{"formula": "SrAl2H8", "sg": "C2/m", "xc": "r2SCAN shifted to the HSE06 gap", "refractive index n (λ → ∞)": 1.79, "ε_inf": 3.21, "RI at 589 nm": 1.83, "Δn (long-wavelength limit)": 0.030, "589 nm birefringence": 0.032, "νd": 27}